Computed values

[HSE06] Ta3WN4 (space group P-6m2): mean atomic volume = 10.5 Å³/atom
[HSE06] Ba2FeAuN (space group P4/mmm): vt (polycrystal) = 1.949 km/s, θD from elastic constants = 220.0 K
[mTASK] Pb4CdSTe4 (space group R3m): directionally averaged hole effective mass (harmonic mean) = 0.269 m0
[HSE06] ZnTa2O6 (space group P42/mnm), +3% uniaxial strain along [001]: calculated direct band gap = 4.368 eV; vs experiment: unstrained ZnTa2O6 (Pbcn): band gap = 4.36 eV
[PBEsol] RuAl7 (space group P2/m) (remark: without LO-TO splitting): highest phonon wavenumber at q = 0 (without LO–TO splitting) = 394 1/cm
[LDA] BiSAt (space group P2_1/m), uniaxially strained by +4.5% along [100], zero transverse strain: minimum optical phonon frequency ω_min at the Γ point (imaginary modes negative) = 34.02 1/cm
[mBEEF] La2ZrN3 (space group P-3m1): enthalpy of formation = -1.60 eV atom⁻¹
[PET-MAD-S 1.6 (machine-learned potential)] Rh7Ga (space group Fm-3m), uniaxial [001] strain of +0.8%: elastic strain energy = 0.609 meV per atom, uniaxial stress (tension positive) = 1.810 GPa
[r2SCAN+D3(BJ)] Hg3GeO4 (space group P1): enthalpy of formation = -0.87 eV atom⁻¹
[PBEsol] Ba3La4S9 (space group R3): electron effective mass m* = 1.17 m0
[HSE06] ordered GeS0.5Se0.25Te0.25 (space group Cm), at a pressure of 2 GPa: calculated direct band gap = 0.398 eV
[r2SCAN] ordered Sn0.25Si0.625Ge0.125 (space group Pm): mean atomic volume = 23.9 Å³/atom
[SG4] B2 CoGa (space group Pm-3m), uniaxial [001] strain of +1%: minimum optical phonon frequency ω_min at the Γ point (imaginary modes negative) = 245.9 1/cm
[PBEsol] MnGaSn (space group I4mm), on the lattice of MnAlSn: minimum optical phonon frequency ω_min at the Γ point (imaginary modes negative) = 149.6 1/cm
[PBEsol] V3MoSi2 (space group Cmmm) (remark: without LO-TO splitting): highest phonon wavenumber at q = 0 (without LO–TO splitting) = 388 1/cm
[PBEsol] LaRh2Zn3 (space group P6/mmm), uniaxial [1-100] strain of +2%: minimum optical phonon frequency ω_min at the Γ point (imaginary modes negative) = 85.68 1/cm
[r2SCAN] Ag5H4F (space group R-3m): electron effective mass m* = 0.08 m0
[HISS] CaZr2Pt2 (space group I4/mmm): mean atomic volume = 22.9 Å³/atom
[HISS] Sc2SbTe (space group R-3m): N(E) within ~0.2 eV of EF = 0.405 states/eV per atom, Fermi velocity averaged over the Fermi surface = 6.069 10⁵ m/s
[PET-MAD-S 1.6 (machine-learned potential)] ordered Si2.5Ge0.5P4 (space group Cc): Voigt–Reuss–Hill shear modulus = 35.87 GPa, Hill Young's modulus EH = 90.41 GPa, largest normal-mode wavenumber at the simulation cell's Brillouin-zone center = 527.4 1/cm, enthalpy of mixing ΔH_mix from the P31c end members Si3P4 and Ge3P4 = 1.500 meV per atom, Poisson's ratio (Voigt–Reuss–Hill average) = 0.260, polycrystalline longitudinal sound velocity = 6.508 km/s
[PET-OMat-S (machine-learned potential)] Fe2Al3 (space group P-3m1) (remark: not the ground state): mean atomic volume = 14.3 Å³/atom
[HSE06] Ti3Ir2Ge3 (space group P-62m) (remark: doubtful: it includes the strain energy of another functional's geometry): enthalpy of formation = -0.73 eV atom⁻¹
[AM05] LaTiN2 (space group R-3m): N(E) within ~0.2 eV of EF = 0.302 states/eV per atom, Fermi velocity averaged over the Fermi surface = 6.322 10⁵ m/s
[r2SCAN+D3(BJ)] InAlGa2TeSe3 (space group Cm), +1.6% biaxial strain in the (100) plane: minimum optical phonon frequency ω_min at the Γ point (imaginary modes negative) = 48.81 1/cm